DFT results

Crystal	Case	Functional	Remark	Result
As dangling bond (back-bonds to one As, one Ga and one In) near Al2O3 on In0.5Ga0.5As(001) with an As-terminated surface	1.3 Å into the In0.5Ga0.5As from interface 1, the upper As-terminated (001) face of In0.5Ga0.5As against Al2O3, total charge 0, reaction: As-H + H2O → As-OH + H2	HISS	one path at one site in one model; an end point may not be fully relaxed; more than one step, with one saddle converged; not checked against measurements	transition-state energy relative to the isolated neutral passivated site and gas-phase H2O 1.58 eV
a C dangling bond (backed by three Si) near the interface of SiO2 on the polar faces of 4H-SiC	0.8 Å into the 4H-SiC from interface 2, the C face, (000-1), of 4H-SiC against SiO2, total charge 0, reaction: C-H + H2O → C-OH + H2	r²SCAN	one path at one site in one model; not checked against measurements	transition-state energy relative to the isolated neutral passivated site and gas-phase H2O 5.95 eV; final-state energy minus the summed energies of the separate neutral passivated site and gas-phase H2O molecule 2.28 eV
unsaturated Si bond (backing atoms Ge, Ge, O) in the vicinity of the boundary between HfO2/SiO2 and Si0.75Ge0.25(001) constrained to the Si in-plane lattice parameter	0.4 Å into the Si0.75Ge0.25 from interface 4, the lower (001) face of Si0.75Ge0.25 against SiO2, total charge 0, reaction: Si-F + H2O → Si-OH + HF	HISS	one path at one site in one model; not checked against measurements	transition-state energy relative to the isolated neutral passivated site and gas-phase H2O 1.18 eV; final-state energy minus the summed energies of the separate neutral passivated site and gas-phase H2O molecule 0.75 eV
O3≡Si• dangling bond near the SiO2/Si0.75Ge0.25(001) interface, with the Si0.75Ge0.25 pseudomorphically strained to Si	3.6 Å into the amorphous SiO2 from interface 2, total charge 0, reaction: Si-Cl + H2O → Si-OH + HCl	RPBE	one path at one site in one model; not checked against measurements	transition-state energy relative to the isolated neutral passivated site and gas-phase H2O 1.58 eV; final-state energy minus the summed energies of the separate neutral passivated site and gas-phase H2O molecule 0.33 eV